Calculated properties

crystal	symmetry	functional	result
Hf5Ga4	P63/mcm	MACE-MPA-0 (machine-learned potential)	mean atomic volume 18.8 Å3/atom
ScAl2Ga2N5	I-4m2	HSE06	formation energy from the elements -1.16 eV per atom